{"compound": "In3 Pt1 Rh2", "space_group": "Immm", "system": "(213) slab, slab: large", "method": "r2SCAN meta-GGA", "r²SCAN ΔE_ads(H) [eV]": -0.41, "r²SCAN ΔE_ads(S) [eV]": -1.33, "E_ads(H) − E_ads(S) (r2SCAN) [eV]": 0.92}
{"compound": "Lu1 N2 Zr1", "space_group": "P4/nmm", "system": "(001) slab, slab: large", "method": "r2SCAN meta-GGA", "r²SCAN ΔE_ads(H) [eV]": 0.12}
{"compound": "N8 Ti7", "space_group": "Fm-3m", "system": "(100) slab, slab: large", "method": "r2SCAN meta-GGA", "r²SCAN ΔE_ads(H) [eV]": -0.78}
{"compound": "Cu2 Ni3 Sc1", "space_group": "Cmmm", "system": "(110) slab", "method": "r2SCAN meta-GGA", "r²SCAN ΔE_ads(H) [eV]": -0.75, "r²SCAN ΔE_ads(N) [eV]": -1.15, "E_ads(H) − E_ads(N) (r2SCAN) [eV]": 0.40}
{"compound": "As10 P4 Pd4 Rh3", "space_group": "P2_1/c", "system": "(100) slab, slab: large", "method": "r2SCAN meta-GGA", "r²SCAN ΔE_ads(H) [eV]": -0.40, "r²SCAN ΔE_ads(S) [eV]": -0.17, "E_ads(H) − E_ads(S) (r2SCAN) [eV]": -0.23}
{"compound": "Mg2FeTi3N6", "space_group": "P21/m", "system": "(100) surface", "method": "r2SCAN meta-GGA", "r²SCAN ΔE_ads(H) [eV]": -0.44, "ΔE_ads(OH) at the r²SCAN level [eV]": 0.00, "r²SCAN adsorption energy difference ΔE_H − ΔE_OH [eV]": -0.44}
{"compound": "Ti2AlSi3", "space_group": "Amm2", "system": "(113) surface, slab: large", "method": "r2SCAN meta-GGA", "r²SCAN ΔE_ads(H) [eV]": -0.44}
{"compound": "Hf1 N2 Zr1", "space_group": "R-3m", "system": "(10-14) slab", "method": "r2SCAN meta-GGA", "r²SCAN ΔE_ads(H) [eV]": -0.46, "ΔE_ads(OH) at the r²SCAN level [eV]": -1.83, "r²SCAN adsorption energy difference ΔE_H − ΔE_OH [eV]": 1.37}
{"compound": "Cd2 Cu4 Mn1 Ti6", "space_group": "I4/mmm", "system": "(001) slab", "method": "r2SCAN meta-GGA", "r²SCAN ΔE_ads(H) [eV]": -0.85}
{"compound": "Ti5Pt2B8", "space_group": "Immm", "system": "(001) surface", "method": "r2SCAN meta-GGA", "r²SCAN ΔE_ads(H) [eV]": -0.78, "ΔE_ads(OH) at the r²SCAN level [eV]": -0.47, "r²SCAN adsorption energy difference ΔE_H − ΔE_OH [eV]": -0.31}
{"compound": "C3 Ta1 Ti2", "space_group": "C2/m", "system": "(001) slab, slab: large", "method": "r2SCAN meta-GGA", "r²SCAN ΔE_ads(H) [eV]": 0.38}
{"compound": "As2 Th1", "space_group": "Pnma", "system": "(210) slab", "method": "r2SCAN meta-GGA", "r²SCAN ΔE_ads(H) [eV]": -0.28, "ΔE_ads(NH2) at the r²SCAN level [eV]": -0.59, "r²SCAN adsorption energy difference ΔE_H − ΔE_NH2 [eV]": 0.31}
{"compound": "BaRhPdGe2", "space_group": "F222", "system": "(001) surface, slab: large", "method": "r2SCAN meta-GGA", "r²SCAN ΔE_ads(H) [eV]": 0.09, "ΔE_ads(CO) at the r²SCAN level [eV]": -0.80, "r²SCAN adsorption energy difference ΔE_H − ΔE_CO [eV]": 0.88}
{"compound": "Ni14 Si1 V1", "space_group": "Pmmm", "system": "(011) slab", "method": "r2SCAN meta-GGA", "r²SCAN ΔE_ads(H) [eV]": -0.69, "ΔE_ads(NH2) at the r²SCAN level [eV]": -0.98, "r²SCAN adsorption energy difference ΔE_H − ΔE_NH2 [eV]": 0.29}
{"compound": "As2 Cu3 Mn1", "space_group": "P4mm", "system": "(001) slab, slab: large", "method": "r2SCAN meta-GGA", "r²SCAN ΔE_ads(H) [eV]": 0.40, "ΔE_ads(CO) at the r²SCAN level [eV]": -0.61, "r²SCAN adsorption energy difference ΔE_H − ΔE_CO [eV]": 1.00}
{"compound": "In1 Pt1", "space_group": "P6_3/mmc", "system": "(10-10) slab", "method": "r2SCAN meta-GGA", "r²SCAN ΔE_ads(H) [eV]": -0.40, "r²SCAN ΔE_ads(S) [eV]": -0.09, "E_ads(H) − E_ads(S) (r2SCAN) [eV]": -0.31}
{"compound": "fcc Fe", "space_group": "Fm-3m", "system": "(111) slab", "method": "r2SCAN meta-GGA", "r²SCAN ΔE_ads(H) [eV]": -0.79, "ΔE_ads(CO) at the r²SCAN level [eV]": -1.84, "r²SCAN adsorption energy difference ΔE_H − ΔE_CO [eV]": 1.05}
{"compound": "CuGeAsTe", "space_group": "Pmn21", "system": "(010) surface, slab: large", "method": "r2SCAN meta-GGA", "r²SCAN ΔE_ads(H) [eV]": 0.68}
{"compound": "Mn15 N16 Tc1", "space_group": "Im-3m", "system": "(001) slab, slab: large", "method": "r2SCAN meta-GGA", "r²SCAN ΔE_ads(H) [eV]": -0.41, "r²SCAN ΔE_ads(S) [eV]": 0.26, "E_ads(H) − E_ads(S) (r2SCAN) [eV]": -0.67}
{"compound": "CaFe2As2", "space_group": "I4/mmm", "system": "(001) surface, slab: large", "method": "r2SCAN meta-GGA", "r²SCAN ΔE_ads(H) [eV]": 0.55, "ΔE_ads(CO) at the r²SCAN level [eV]": -0.54, "r²SCAN adsorption energy difference ΔE_H − ΔE_CO [eV]": 1.10}
{"compound": "TiTaAl6", "space_group": "P4/mmm", "system": "(112) surface, slab: large", "method": "r2SCAN meta-GGA", "r²SCAN ΔE_ads(H) [eV]": -0.65}
{"compound": "Al1 Ga6 Ni9 Zn2", "space_group": "R-3", "system": "slab: large", "method": "r2SCAN meta-GGA", "r²SCAN ΔE_ads(H) [eV]": -0.52, "ΔE_ads(CH3) at the r²SCAN level [eV]": 0.69, "r²SCAN adsorption energy difference ΔE_H − ΔE_CH3 [eV]": -1.20}
{"compound": "Ni3ZnGa3Sn", "space_group": "R-3m", "system": "(0001) surface, slab: large", "method": "r2SCAN meta-GGA", "r²SCAN ΔE_ads(H) [eV]": 0.14, "ΔE_ads(CO) at the r²SCAN level [eV]": -0.52, "r²SCAN adsorption energy difference ΔE_H − ΔE_CO [eV]": 0.66}
{"compound": "CuRu2Cl6", "space_group": "Cm", "system": "(010) surface, slab: large", "method": "r2SCAN meta-GGA", "r²SCAN ΔE_ads(H) [eV]": -0.43, "ΔE_ads(CO) at the r²SCAN level [eV]": -2.63, "r²SCAN adsorption energy difference ΔE_H − ΔE_CO [eV]": 2.20}